With r²SCAN, we obtain for LiIrTe2 (R-3m) a heat of formation of -0.51 eV atom⁻¹.

With r²SCAN, we obtain for Nb2Mo2Co7Ga4 (P-421m) a heat of formation of -0.18 eV atom⁻¹.

Calculations on Cu5Si2S7 (C2) with PBE yield a heat of formation of -0.34 eV atom⁻¹.

With r²SCAN, we obtain for LuAuSn (F-43m) a heat of formation of -0.88 eV atom⁻¹.

With r²SCAN, we obtain for NiMnTeO6 (P42nm) a heat of formation of -1.43 eV atom⁻¹.

Calculations on NdIn4Te5 (R-3m) with r2SCAN+rVV10 yield a heat of formation of -0.67 eV atom⁻¹.

With r²SCAN, we obtain for Si2O3Cl2 (I213) a heat of formation of -2.44 eV atom⁻¹.

In the lab, FeVO4 (P-1) shows a formation enthalpy of -277.72 kcal/mol, or -2.0072 eV/atom (298 K). With PBE+U, we obtain for FeVO4 (F-43m) a heat of formation of -2.10 eV atom⁻¹.

Calculations on BiSc3O4Cl4 (P4mm) with r2SCAN+rVV10 yield a heat of formation of -2.78 eV atom⁻¹.

With r²SCAN, we obtain for Nb5Co9Ga3Ge2 (R3m) a heat of formation of -0.33 eV atom⁻¹.

With r²SCAN, we obtain for Mn3CAs (P-4m2) a heat of formation of -0.13 eV atom⁻¹.

With r²SCAN, we obtain for KGaGe2Se6 (P1) a heat of formation of -0.67 eV atom⁻¹.

With r²SCAN, we obtain for RbPbF3 (P213) a heat of formation of -2.65 eV atom⁻¹.

With r²SCAN, we obtain for Cs2KZrOF5 (I4mm) a heat of formation of -3.39 eV atom⁻¹.

With PBE, we obtain for Li2MgAg (Fm-3m) a heat of formation of -0.16 eV atom⁻¹.

Calculations on NdBi2O4I (P4/mmm) with PBE yield a heat of formation of -1.85 eV atom⁻¹.

Calculations on Cs2Fe2O3F2 (R32) with r²SCAN yield a heat of formation of -2.17 eV atom⁻¹.

Calculations on CsMnFeP2 (Cmme) with r2SCAN+rVV10 yield a heat of formation of -0.62 eV atom⁻¹.

With r²SCAN, we obtain for Sr12Pd7 (P-6) a heat of formation of -0.42 eV atom⁻¹.

Calculations on Ag2HgS2 (C2/m) with r2SCAN+D4 yield a heat of formation of -0.17 eV atom⁻¹.

With r²SCAN, we obtain for Na2IrO4 (P2/c) a heat of formation of -1.24 eV atom⁻¹.

Calculations on MgZr5 (R3m) with r²SCAN yield a heat of formation of 0.05 eV atom⁻¹.

Calculations on FrLiMgI4 (I222) with r²SCAN yield a heat of formation of -1.43 eV atom⁻¹.

With r²SCAN, we obtain for Zn4MnS5 (P3m1) a heat of formation of -1.00 eV atom⁻¹.

Calculations on Y2Ir7 (R-3m) with r²SCAN yield a heat of formation of -0.55 eV atom⁻¹.

Calculations on Na4TeO5 (P-1) with r²SCAN yield a heat of formation of -1.70 eV atom⁻¹.

With PBE, we obtain for ordered Hf0.25Ti0.75 (Pm-3m) a heat of formation of 0.09 eV atom⁻¹.

Calculations on KCr3As3 (P21/m) (no spin) with r2SCAN+rVV10 yield a heat of formation of -0.16 eV atom⁻¹.

With r2SCAN+rVV10, we obtain for NaMo2O4 (P-1) a heat of formation of -2.05 eV atom⁻¹.

Calculations on MgPb5 (I4/mcm) with r²SCAN yield a heat of formation of 0.02 eV atom⁻¹.

With r²SCAN, we obtain for Gd2Au2Sn (P4/mbm) a heat of formation of -0.86 eV atom⁻¹.

With r2SCAN+U, we obtain for LiFe2SbO6 (Pmn21) a heat of formation of -1.81 eV atom⁻¹.